Task: estimate the LDA on r2SCAN+rVV10 geometries result for an isolated slab with 6 metal-atom layers built from bulk ferroelectric Pca21 Hf$_{0.5}$Zr$_{0.5}$O$_2$ in the (001) orientation (polarization along the c axis, alternating Hf/Zr layers, NH$_2$⁻ added to the positive side and H⁺ to the negative side, 1 of each per 26 Å² surface cell) (remark: not checked against measurements; sensitive to the arrangement of H).
Answer: vacuum level at the polarization's positive face minus that at its negative face -1.24 eV

Task: estimate the r2SCAN on r2SCAN+rVV10 geometries result for an isolated slab with 8 metal-atom layers built from bulk ferroelectric Pca21 HfO$_2$ in the (101) orientation (polar c axis, coverage of 4 H$_2$O per 36 Å² on each face) (remark: not checked against measurements; it may have no barrier to the lower form; some molecules are loosely bound and turn easily; sensitive to the arrangement of H; only metastable).
Answer: vacuum level at the polarization's positive face minus that at its negative face -2.25 eV

Q: What does LDA on r2SCAN+rVV10 geometries give for an isolated slab with 8 metal-atom layers built from bulk ferroelectric Pca21 ZrO$_2$ in the (011) orientation (polar c axis, coverage of 3 HF per 38 Å² on each face) (remark: not checked against measurements; sensitive to the arrangement of H)?
A: The vacuum level at the polarization's positive face minus that at its negative face is -1.17 eV.